First-principles data

* intermediate in the aqueous cleavage of the W-N bond of WO2(OH)-NHWO2OH (a cluster model of the oxidised surface of a nitride of W) by HCl, 3 further explicit waters, etchant at 1 mol/L, its parts already together, a path on which the metal first binds the new group; at this point: with the bond whole and a new group other than water on the metal: ωB97M-V/SMD//B3LYP-D4 W-N Wiberg bond order (bond to the leaving group) 0.61, intrinsic atomic orbital charge on the central W 1.90 e, intrinsic atomic orbital charge on the leaving N -0.95 e, W-Cl Wiberg bond order (new bond) 0.65